harmonic transition-state theory on r²SCAN+rVV10//rev-vdW-DF2 run on reaction Ru(C6H6)* → Ru(cyclo[CCHCHCHCHCH])* + H* on Al-terminated RuAl(100) (remark: the same calculation in rev-vdW-DF2 missed its lab check on barriers) finished: lg(k_fwd/s⁻¹) at 200 °C = -10.9, lg(k_fwd/s⁻¹) at 300 °C = -6.8, lg(k_fwd/s⁻¹) at 400 °C = -3.9, log10 of the reverse rate constant in s⁻¹ at 300 °C, per site at unit coverages = 3.5
ωB97M-V/SMD//B3LYP-D4 run on fifth intermediate in the aqueous cleavage of the Si-N bond of Si(NH2)2F-NHSiH3 (a cluster model of silicon nitride) by HF, 6 further explicit waters, etchant at 1 mol/L, associative path; at this point: adduct finished: Si-N Wiberg bond order (bond to the leaving group) = 0.49, intrinsic atomic orbital partial charge on the central silicon atom = 1.85 e, partial charge on the leaving nitrogen from intrinsic atomic orbital analysis = -0.95 e, new-bond Si–O Wiberg index = 0.62
PBEsol ΔSCF on r²SCAN+rVV10 geometries run on bare Ru(0001) slab, O atom (bonded to H and C, and to Ru of the surface) of intact adsorbed CF3COOH, surface concentration Γ = 0.99 nm⁻² (remark: its lab check passed, but had no case like this) finished: BE(O 1s) relative to the Fermi edge with single-line experimental calibration = 532.57 eV
r²SCAN run on O-vacancy defect near the Hf0.5Zr0.5O2(100) (orthorhombic)/SiO2 (amorphous) interface, d = 4.6 Å from interface 2 into a-SiO2, local coordination 2 × Si (remark: one site in one model; not converged with the cell's size; the same calculation in HSE06 missed its lab check) finished: effective correlation energy U_eff at charge state +1 = -2.66 eV
GGA-PBEsol run on Pd ad-cluster of 6 atoms on Cu(111), adsorbed without reacting with the surface (remark: the same calculation in r2SCAN+rVV10 missed its lab check; a larger cell may hold a lower, longer shape) finished: energy of the heaped or upright form less the flat-lying form = 0.88 eV
HSE06 (relaxed in HSE06) run on F_O in amorphous In-Ga-Zn-O (In:Ga:Zn = 2:3:1), on O site, pre-defect bond distances to Ga/In/In = 1.87/2.12/2.14 Å, EC − EF = 0, w.r.t. ½F2 and ½O2 (remark: a learned potential made the glass; not checked against measurements; one site in one model) finished: defect formation energy, q = +1 = -1.06 eV
LAK ΔSCF on r²SCAN geometries run on amorphous mixed oxide of indium, gallium and zinc in the atomic proportions 2:1:2, O atom (neighbours In at 2.09 Å (which has 6 O), In at 2.09 Å (4 O), In at 2.10 Å (6 O); 2.4 Å from the defect) at interstitial H (charge -1; as H on metal; nearest metals Ga at 1.7 Å, Ga at 1.8 Å, In at 2.7 Å, Zn at 3.0 Å and Ga at 3.3 Å) (remark: not checked against measurements; a learned potential made the glass; usually not the lowest form at this charge; without the cell's charged background, about 0.2 eV higher per unit of positive charge) finished: ΔEB(O 1s) with respect to the pristine-film O average = -0.74 eV
optB88-vdW//rev-vdW-DF2 run on adsorbed layer of C atoms on Rh(211), slab cell with a surface area of 1.07 nm² (remark: the surface itself rearranges; at best metastable in rev-vdW-DF2) finished: mean formation energy per adsorbate at 15.9 per nm², against CH4(g) and H2(g) = 2.07 eV
LDA on r²SCAN+rVV10 geometries run on unsupported 3-cation-layer (111) slab cleaved from ferroelectric o-Hf0.5Zr0.5O2 (Pca21), polar axis c, Hf and Zr in alternate planes, in-plane lattice relaxed, with areas as cut, bare (remark: not checked against measurements; includes the effect of the field from its faces' net charge) finished: slab energy in excess of the bulk crystal divided by the total area of both surfaces = 1.399 J/m², E − E(bulk monoclinic P21/c) = 704.0 meV per cation
RPBE//rev-vdW-DF2 run on reaction cyclo[CH(SiH2)CHCHCHCH]* → cyclo[CH(SiH)CHCHCHCH]* + H* on Ni/Si-terminated NiSi(010) (axes b < a < c) finished: forward activation barrier from the adsorbed reactant = 0.18 eV
binary-encounter-Bethe (BEB) theory on Hartree-Fock orbitals with an ωB97M-V threshold run on gaseous Al(CF3)Cl, name: chloro(trifluoromethyl)aluminium (remark: not checked against measurements) finished: maximum total EI cross section = 9.68 Å², electron energy at the ionization cross section maximum = 88 eV
PBEsol (partly with r²SCAN force constants) + T-matrix and Boltzmann transport run on germanium-I, interstitial Li atom, defect charge +1, concentration 1e20 cm⁻³, carrier-phonon scattering not included (remark: the same calculation in r2SCAN missed its lab check on dopants that give free carriers; the host's gap nearly or wholly closes in this functional) finished: κL (300 K, boundary MFP 20 nm) = 6.51 W/(m·K), κL (300 K, boundary MFP 100 nm) = 13.8 W/(m·K), κL (300 K, boundary MFP 1000 nm) = 26.2 W/(m·K)